First-principles data

Compound  Symmetry  Case  Functional  Remark  Result  expt.
FeCo2Pt  Pmmm  neutral Fe-on-Pt antisite, 32-atom cell, from the pure elements  PET-OMat-S (machine-learned potential)  -  formation energy 0.38 eV  -
natisite-type TiLi2SiO5  -  -  GGA-PBEsol  -  mean electronic relative permittivity 3.595; long-wavelength refractive index (mean over directions) 1.896; birefringence (extraordinary less ordinary index) -0.061  -
monoclinic Ni2PdTiSi4  Pm  Al at the Si position (AlSi) (site 3 of 4), x_Al = 25%  GGA-PBEsol  -  lattice constant a 5.782 Å; lattice constant b 2.883 Å; lattice constant c 6.511 Å; mean distance from the doped site to its 10 nearest neighbours 2.657 Å; change in volume per atom 1.450 %  -
hexagonal PtIr3(0001) surface  P63/mmc  slab thickness = 4.5 Å  r²SCAN  doubtful: it includes the strain energy of another functional's geometry  surface energy 1.89 J/m²  -
filled skutterudite Fe4LaP12  -  neutral Fe-site vacancy (VFe), 34-atom cell, chemical potentials of the pure elements  PET-OMat-S (machine-learned potential)  -  formation energy 4.36 eV  -
tetragonal Ge2SiN4  I-42d  neutral Ge-on-Si antisite (GeSi), 28-atom cell, chemical potentials of the pure elements  rSCAN  doubtful: it includes the strain energy of another functional's geometry  formation energy 2.62 eV  -
orthorhombic ordered Ge0.25Si0.75(1 1 0) surface  Cmcm  hydrogen-terminated film, 19.0 Å thick  HSE06@PBE  -  electron affinity 3.59 eV  -
rhombohedral Bi2ZrSr(11-20) surface  R-3m  slab thickness = 8.6 Å  optB88-vdW  doubtful: it includes the strain energy of another functional's geometry  surface energy 0.77 J/m²  -
monoclinic SnHfO4  P21/m  -  GGA-PBEsol  -  volume 11.7 Å³ per atom  -
Pb4SnSe5  I4/mmm  (100) surface, 4.4 Å film  PET-MAD-S 1.6 (machine-learned potential)  -  surface energy 0.21 J/m²  -
InBi  F-43m  (110) surface, 12.1 Å film  GGA-PBE  -  work function 4.11 eV  -
rhombohedral ordered Ga0.2Al0.8P0.8As0.2  R3m  -  r²SCAN  -  volume 20.9 Å³ per atom  -
trigonal AlB2P3  P3m1  -  PBE0  -  calculated widest gap near the Fermi level 1.699 eV; calculated gap between filled and empty levels 1.699 eV  -
monoclinic ordered Hf0.5Zr0.5O2  P21/m  -  HSE06@PBE  -  calculated band gap 6.25 eV  -
trigonal ZnSiN2  P3m1  neutral N-site vacancy (VN) (next to 1 Si), 36 atoms/cell  GGA-PBE  -  largest spin moment on one atom 0.091 μB  -
triclinic Mo2WNbS8  P1  neutral S-site vacancy (VS) (site 1 of 8), 24-atom cell, chemical potentials of the pure elements  MACE-MPA-0 (machine-learned potential)  doubtful: it includes the strain energy of another functional's geometry  formation energy 2.86 eV  -
tetragonal TlCu2Te2(1 0 0) surface  I4/mmm  slab thickness = 7.8 Å  DFT-LDA  doubtful: it includes the strain energy of another functional's geometry  surface energy 0.46 J/m²  -
trigonal ordered Ge0.75Sn0.25  P-3m1  -  GGA-PBEsol  -  lattice constant a 4.169 Å; lattice constant c 13.66 Å  -
Hf2Ti2CN3  Pmm2  -  GGA-PBE  -  lattice constant a 3.137 Å; lattice constant b 4.458 Å; lattice constant c 6.255 Å  -
InGaS3  R32  (10-10) surface, 7.4 Å film  GGA-PBE  -  mean distance to the nearest neighbour 2.380 Å; distance between the film's outermost nuclei 7.450 Å; shortest distance between two atoms 2.265 Å  -
ZrTiSi2  P21/m  (100) surface, 10.3 Å film  GGA-PBE  -  density of states within about 0.2 eV of the Fermi level 0.566 states/eV per atom  -
WMoGeSi3  Amm2  (010) surface, 6.8 Å film  r²SCAN  -  work function 4.28 eV  -
NaH  Fm-3m  -  GGA-PBE  -  shear modulus (Hill average) 19.61 GPa; Young's modulus (Hill average) 46.09 GPa; elastic constant C11 44.76 GPa; elastic constant C12 13.07 GPa; elastic constant C44 22.62 GPa; Poisson's ratio (Hill average) 0.175  -
orthorhombic ordered Mg0.5Zn0.5O  Pmc21  -  HSE06@PBE  -  calculated band gap 3.87 eV  Mg0.5Zn0.5O (alloy): band gap = 4.5 eV (film, metastable solid solution)